Computed values

We ran HSE06 hybrid DFT on a (10-10)-oriented surface of Pd6InBi2 (P-62m) (13.0-Å-thick slab) and found that its electron work function is 4.34 eV.